- C1 Ge3 Si3 Sn1 (space group Cm), ε_[010] = -0.75%, uniaxial: DFT (PBE) ΔE vs. the undeformed cell 0.247 meV atom⁻¹, uniaxial stress (+ tensile, − compressive) -0.434 GPa
- Cd1 Hg1 S1 Te1 (space group P3m1), under biaxial strain of -0.5% in the (0001) plane: DFT (PBEsol) ΔE vs. the undeformed cell 0.410 meV atom⁻¹, average in-plane normal stress (+ tensile, − compressive) -0.378 GPa
- O1 Pb1, nanosheet, +1% in-plane biaxial strain: DFT (LDA) ΔE vs. the undeformed cell 0.950 meV atom⁻¹
- Ge1 N2 Zn1 (space group P3m1), ε_[11-20] = +1.6%, uniaxial: DFT (PBE) ΔE vs. the undeformed cell 1.525 meV atom⁻¹, uniaxial stress (+ tensile, − compressive) 3.028 GPa
- orthorhombic W2C, +2.4% [001] uniaxial strain, lateral dimensions fixed: PET-MAD-S 1.6 (machine-learned potential) ΔE vs. the undeformed cell 9.188 meV atom⁻¹, uniaxial stress (+ tensile, − compressive) 9.801 GPa
- MgSiO3 perovskite, ε_[100] = -0.75%, uniaxial: rigid-ion Morse (force field) ΔE vs. the undeformed cell 0.555 meV atom⁻¹, uniaxial stress (+ tensile, − compressive) -2.765 GPa
- K6 Nb1 Se16 Ta1 (space group C2), under biaxial strain of +2% in the (001) plane: SevenNet-0 (machine-learned potential) ΔE vs. the undeformed cell 0.216 meV atom⁻¹, average in-plane normal stress (+ tensile, − compressive) 0.083 GPa
- Ge3 Si5 Sn2 (space group R3m), under biaxial strain of +0.75% in the (0001) plane: PET-OMat-S (machine-learned potential) ΔE vs. the undeformed cell 1.187 meV atom⁻¹, average in-plane normal stress (+ tensile, − compressive) 1.026 GPa